Simulation summary

Task: estimate the LDA result for monoclinic PbHgAg2STe3 (space group Cm).
Answer: mean atomic volume 30.4 Å³ per atom

Q: What does r²SCAN give for tetragonal Ag2CuSc (space group P4mm)?
A: The mean atomic volume is 17.0 Å³ per atom.

Task: estimate the LDA result for trigonal GaB2P2Sb (space group P3m1).
Answer: mean atomic volume 16.3 Å³ per atom

Task: estimate the r²SCAN+rVV10 result for tetragonal Bi2Co2VTi (space group P-4m2) (remark: doubtful).
Answer: mean atomic volume 17.7 Å³ per atom